DFT results

| Crystal | Space group | Theory | Vibrational free energy (50 K) [meV/atom] | Vibrational free energy (100 K) [meV/atom] | Vibrational free energy (200 K) [meV/atom] | Vibrational free energy (298 K) [meV/atom] | Vibrational free energy (600 K) [meV/atom] | Vibrational free energy (1000 K) [meV/atom] |
|---|---|---|---|---|---|---|---|---|
| Cl$_{7}$CsTi$_{2}$ | P2$_{1}$/m | r2SCAN+U+rVV10 | 32 | 27 | 5 | -26 | -166 | -410 |